DFT results

Within DFT (PBEsol), a Lu-for-Sc substitution (Lu_Sc) (site 1 of 2) in rhombohedral In3Sc4N7 (R3) (with 12.5% lutetium) is found to have a calculated widest DOS gap near the Fermi level E_F of 1.778 eV and a calculated electronic gap between occupied and empty levels of 1.778 eV.
Within HSEsol, the (11-20) surface of MgCd2STe2 (P3m1) (11.0 Å film) is found to have a calculated E_g^dir of 2.235 eV.
Within DFT (PBEsol), a Co-for-Ni substitution (Co_Ni) in triclinic Ni4Ti5P4 (P-1) (1 of 8 replaced) (remark: doubtful: it relaxed to a cell whose proportions differ from the given one's by over 8%) is found to have a substitution energy E_sub of 0.10 eV.
Within MACE-MPA-0 (machine-learned potential), monoclinic Mo2CrC2 (C2/m) is found to have an elastic tensor component C44 of 98.76 GPa, a Poisson's ratio (Hill) of 0.309, an aggregate compressional wave velocity V_P of 6.517 km/s, a polycrystalline transverse sound velocity of 3.426 km/s and a Θ_D (elastic) of 515.6 K.
A Fe-for-Co substitution (Fe_Co) in hexagonal Ni3CoNb2 (P6_3/mmc) (1 of 6 replaced) was studied in optPBE-vdW, where its electronic DOS in a window of about ±0.4 eV centered on the Fermi energy equals 1.448 states/eV per atom, its spin polarization around the Fermi energy equals -0.53 % and its maximum spin magnetic moment on a single atom equals 1.992 μB.
Within AK13, a Se-for-Te substitution (Se_Te) in monoclinic PdSr2TeO6 (C2/m) (with 16.7% selenium) is found to have a calculated widest DOS gap near the Fermi level E_F of 1.614 eV and a calculated electronic gap between occupied and empty levels of 1.614 eV.
Within MACE-MPA-0 (machine-learned potential), Fe substituting for Nb in NbSi4C5 (P3m1) (1 in 7) is found to have a substitution energy E_sub of 0.73 eV.
Within r2SCAN meta-GGA, the (010) monoclinic PdCaGe surface (P2_1/c) (11.4 Å thick film) is found to have an E_surf of 1.13 J/m^2.